Calculated properties

DFT-r2SCAN predicts that Ni6Pd5Ge6 (space group Amm2) has a bulk modulus B of 162 GPa.